Calculated properties

Hf₂GaSbP₂ (No. 115); r2SCAN+rVV10; density: 9.00 g/cm³; cohesive energy: 5.12 eV/atom; states at Fermi level: 0.356 per eV per atom